Computed values

We ran r2SCAN meta-GGA on CuInW2O8 in P2, no. 3 (uniaxial strain ε = -2% along [001]) (remark: doubtful) and found that its effective mass of electrons is 1.90 m0. We ran LAK on Zn2SnSiN4 in Pc and found that its effective mass of electrons is 0.22 m0. We ran DFT-LDA on CdGaS2Cl in P2/m, no. 10 and found that its effective mass of electrons is 0.21 m0. We ran DFT (PBEsol) on Hf2TiGeO8 in P2, no. 3 (uniaxial strain ε = +1.5% along [001]) (remark: doubtful) and found that its effective mass of electrons is 1.14 m0.